Simulation summary

We ran DFT (PBEsol) on orthorhombic CuNi (Pmmn, No. 59) (+1.5% biaxial strain parallel to (001)) and found that its longest distance from Ni to its first shell of neighbours is 2.565 Å and its strain normal to the (001) plane is -1.375 %.

When W3Mo4 (R3m) is calculated with DFT (PBEsol), the computed band gap is 0.00 eV.

We ran r2SCAN meta-GGA on Mg2CdZn2Te5 (Imm2) (+0.75% biaxial strain in the (010) plane) and found that its longest distance from Te to its first shell of neighbours is 2.832 Å and its strain normal to the (010) plane is -0.589 %.

We ran DFT (PBEsol) on orthorhombic SnCsBr₂I (Amm2, No. 38) (+2% uniaxial strain parallel to [001]) and found that its lattice constant a is 6.178 Å, its lattice constant b is 8.035 Å, its lattice constant c is 8.298 Å, its density is 4.340 g/cm³, its mean distance to the nearest neighbour is 3.154 Å and its shortest distance from Cs to its first shell of neighbours is 4.017 Å.

When monoclinic V₂MnCoO₇ (C2, No. 5) is calculated with SevenNet-l3i5 (machine-learned potential), the volume is 12.8 Å³ per atom.

We ran DFT (PBEsol) on rhombohedral RuCdP₂ (R3m, No. 160) and found that its volume is 20.3 Å³ per atom.

We ran DFT (PBEsol) on rhombohedral Sn₂ZnCdO₆ (R3, No. 146) (-1% uniaxial strain parallel to [11-20]) and found that its energy relative to the unstrained cell is 0.748 meV/atom and its uniaxial stress, positive in tension is -1.737 GPa.

As measured, TiO2 (rutile, P42/mnm) at ambient pressure has a band gap of 3.0 eV. When rutile (titania) (under 6 GPa pressure) is calculated with GFN1-xTB (tight binding), the computed band gap is 1.48 eV.

When HfTiSe4 (P21/m) is calculated with r2SCAN meta-GGA, the density is 6.806 g/cm³, the mean distance to the nearest neighbour is 2.618 Å, the lattice constant a is 6.784 Å, the lattice constant b is 3.840 Å, the lattice constant c is 10.66 Å and the β of the conventional cell is 107.6 °.

When trigonal Mo₄SSe₇ (P3m1, No. 156) (-1.6% biaxial strain parallel to (0001)) is calculated with PBE+D3(BJ), the computed smallest direct gap is 1.192 eV.

We ran DFT (PBE) on tetragonal IrScSi₃ (I4mm, No. 107) and found that its computed band gap is 0.00 eV.

We ran SCAN on B1 hafnium monocarbide and found that its volume is 12.3 Å³ per atom.